DFT results

crystal; method; remark; harmonic free energy of adsorption at 10 Pa (200 °C) [eV]; harmonic free energy of adsorption at 10 Pa (300 °C) [eV]; harmonic free energy of adsorption at 10 Pa (400 °C) [eV]
MoBr4 on Si-terminated Mo5Si3(110); r²SCAN+rVV10//rev-vdW-DF2; "the same calculation in rev-vdW-DF2 missed its lab check on binding energies; some starts fell apart, so it may be short-lived"; -1.58; -1.29; -1.01